Computed values

Q: What does CHGNet 0.3.0 (machine-learned potential) give for LiMg6GaO8 (space group P4/mmm) (-2% uniaxial strain along [110])?
A: The energy relative to the unstrained cell is 2.601 meV/atom and the uniaxial stress, positive in tension is -4.478 GPa.

Task: estimate the rev-vdW-DF2 result for WMoSeTe3 (space group P3m1) (+1.2% biaxial strain in the (0001) plane).
Answer: energy relative to the unstrained cell 3.179 meV/atom and mean in-plane stress, positive in tension 1.872 GPa